Simulation summary

| compound | symmetry | functional | remark | mixing energy relative to K<sub>2</sub>ReI<sub>6</sub> and K<sub>2</sub>ReCl<sub>6</sub> in the Fm-3m structure [meV per atom] |
|---|---|---|---|---|
| K<sub>2</sub>ReI<sub>3</sub>Cl<sub>3</sub> | Fmm2, orthorhombic | DFT-PBE | doubtful: the cell and its end members may not have kept one structure | 17.06 |